Computed values

With r²SCAN+U, we obtain for In1 Mo1 O4 (Cmmm) a magnetic moment per atom of 0.17 μB per atom.
Calculations on Ca1 Cl6 Cs1 Np1 (P3̄1c) with r²SCAN+U yield a magnetic moment per atom of 0.44 μB per atom.
With r²SCAN+rVV10, we obtain for Ba6Sb2AsS (P21/c) a magnetic moment per atom of 0.10 μB per atom.
Calculations on Fe1 Ru1 Y1 (Imma) with DFT-r2SCAN yield a magnetic moment per atom of 0.91 μB per atom.
With DFT-r2SCAN, we obtain for Ce1 Pd1 Sb2 (P4/nmm) a magnetic moment per atom of 0.00 μB per atom.
Calculations on NbFeIrGa (F-43m) with DFT-r2SCAN yield a magnetic moment per atom of 0.00 μB per atom.
With r²SCAN+U, we obtain for TlMgPuCl6 (P-31c) a magnetic moment per atom of 0.56 μB per atom.
With r²SCAN+U, we obtain for Nb1 O24 P6 V3 (P1) a magnetic moment per atom of 0.06 μB per atom.
With DFT-r2SCAN, we obtain for Be1 Ru3 U2 (R3̄m) a magnetic moment per atom of 0.39 μB per atom.
With DFT-r2SCAN, we obtain for Se1 Ti2 (C2/m) a magnetic moment per atom of 0.00 μB per atom.
With DFT-r2SCAN, we obtain for Am2 O9 Th3 (I4̄m2) a magnetic moment per atom of 0.86 μB per atom.
Calculations on Fe6 Mg1 Sn6 (P6/mmm) with DFT-r2SCAN yield a magnetic moment per atom of 0.00 μB per atom.